With TM, we obtain for KReCl4F2 (I4/mmm) (remark: doubtful: it includes the strain energy of another functional's geometry) an enthalpy of mixing ΔH_mix from the Fm-3m end members KReF6 and KReCl6 of -18.77 meV/atom.